{"formula": "a-SiO₂ with an OH site density of 4.1 sites/nm²", "case": "bis(cyclopentadienyl)dimethylhafnium adsorbed on a full inhibitor layer of butylphosphonic acid (bound by BuPO3H2 + OH* → PC4H10O3* + H2O; 3.4 per nm²), less one molecule per cell,, 1.45 nm² of surface per supercell", "xc": "rev-vdW-DF2//r2SCAN+rVV10", "remark": "not checked against measurements; one patch of a glass that a learned potential made; the slab has a lower form", "molecular adsorption energy, E(surface + molecule) − E(surface) − E(molecule) [eV]": -0.76}